According to r2SCAN+rVV10, RaBi2Te4 in R-3m, #166 has a bulk modulus of 30 GPa.

According to RPBE, the SrLaNiCu2 (010) surface in Cmcm, #63 (remark: on (010), next to Cu, La, Ni and Sr) has an energy of N2's fragments side by side in RPBE of -1.38 eV.

At the r2SCAN+U level, Co7Au9O16 in C2/m, #12 (spin polarization neglected) shows a volume of 11 Å³/atom.

According to r2SCAN+U, Ni12FeO13 in R-3, #148 has a formation energy of -1.2 eV/atom.